When Si2H6 on W(110) precovered with 0.5 ML O in threefold hollow sites, (2×1) cell (coverage 0.88 × 10¹⁴ cm⁻², molecular state) is calculated with r2SCAN+rVV10 (remark: at best metastable, as a reacted form is lower in r2SCAN+rVV10), the shortest H_ads–W_surf bond distance is 1.95 Å, the largest adsorption-induced change in Si-H bond length is 0.067 Å and the largest Si-Si bond length change upon adsorption is 0.007 Å.